We ran r2SCAN on Cs4Mg3H10 (Cmce) and found that its rms atomic displacement of cesium per Cartesian direction at 298 K is 0.144 Å, its rms atomic displacement of magnesium per Cartesian direction at 298 K is 0.117 Å and its rms atomic displacement of hydrogen per Cartesian direction at 298 K is 0.181 Å.
When Cu2CdSiTe2S2 (C2) is calculated with r2SCAN, the rms atomic displacement of copper per Cartesian direction at 298 K is 0.132 Å, the rms atomic displacement of cadmium per Cartesian direction at 298 K is 0.128 Å, the rms atomic displacement of silicon per Cartesian direction at 298 K is 0.093 Å, the rms atomic displacement of tellurium per Cartesian direction at 298 K is 0.101 Å and the rms atomic displacement of sulfur per Cartesian direction at 298 K is 0.101 Å.
When tetragonal AgZn2AlSe4 (I-42m, no. 121) is calculated with r2SCAN, the rms atomic displacement of silver per Cartesian direction at 298 K is 0.154 Å, the rms atomic displacement of zinc per Cartesian direction at 298 K is 0.120 Å, the rms atomic displacement of aluminum per Cartesian direction at 298 K is 0.101 Å and the rms atomic displacement of selenium per Cartesian direction at 298 K is 0.105 Å.
We ran r2SCAN+rVV10 on trigonal FePd2O6 (P-31m, no. 162) and found that its rms atomic displacement of iron per Cartesian direction at 298 K is 0.086 Å, its rms atomic displacement of palladium per Cartesian direction at 298 K is 0.075 Å and its rms atomic displacement of oxygen per Cartesian direction at 298 K is 0.090 Å.
We ran r2SCAN+rVV10 on monoclinic MnZrSe3 (P2_1/m, no. 11) and found that its rms atomic displacement of manganese per Cartesian direction at 298 K is 0.120 Å, its rms atomic displacement of zirconium per Cartesian direction at 298 K is 0.099 Å and its rms atomic displacement of selenium per Cartesian direction at 298 K is 0.097 Å.
We ran r2SCAN on Cu7Ag (I4/mmm) and found that its rms atomic displacement of copper per Cartesian direction at 298 K is 0.085 Å and its rms atomic displacement of silver per Cartesian direction at 298 K is 0.079 Å.
We ran r2SCAN on CsCl-type CoSi (Pm-3m) and found that its rms atomic displacement of cobalt per Cartesian direction at 298 K is 0.064 Å and its rms atomic displacement of silicon per Cartesian direction at 298 K is 0.065 Å.
We ran r2SCAN+rVV10 on rhombohedral MgCdSeS (R3m, no. 160) and found that its rms atomic displacement of magnesium per Cartesian direction at 298 K is 0.124 Å, its rms atomic displacement of cadmium per Cartesian direction at 298 K is 0.143 Å, its rms atomic displacement of selenium per Cartesian direction at 298 K is 0.127 Å and its rms atomic displacement of sulfur per Cartesian direction at 298 K is 0.117 Å.
We ran r2SCAN on HfV4S8 (P63/mmc) and found that its rms atomic displacement of hafnium per Cartesian direction at 298 K is 0.075 Å, its rms atomic displacement of vanadium per Cartesian direction at 298 K is 0.068 Å and its rms atomic displacement of sulfur per Cartesian direction at 298 K is 0.076 Å.
When monoclinic CuSe2Br (P2_1/c, no. 14) is calculated with r2SCAN+rVV10, the rms atomic displacement of copper per Cartesian direction at 298 K is 0.149 Å, the rms atomic displacement of selenium per Cartesian direction at 298 K is 0.135 Å and the rms atomic displacement of bromine per Cartesian direction at 298 K is 0.150 Å.
When rhombohedral LaZnAsO (R-3m, no. 166) is calculated with r2SCAN, the rms atomic displacement of lanthanum per Cartesian direction at 298 K is 0.072 Å, the rms atomic displacement of zinc per Cartesian direction at 298 K is 0.100 Å, the rms atomic displacement of arsenic per Cartesian direction at 298 K is 0.082 Å and the rms atomic displacement of oxygen per Cartesian direction at 298 K is 0.087 Å.
We ran r2SCAN on In2MoO6 (P42/mnm) and found that its rms atomic displacement of indium per Cartesian direction at 298 K is 0.072 Å, its rms atomic displacement of molybdenum per Cartesian direction at 298 K is 0.064 Å and its rms atomic displacement of oxygen per Cartesian direction at 298 K is 0.082 Å.